Simulation summary

ZrGa2 (space group Cmmm), (010) surface; RPBE; adsorption energy of H by RPBE 0.10 eV; adsorption energy of OH by RPBE -0.83 eV; adsorption energy of H less that of OH by RPBE 0.94 eV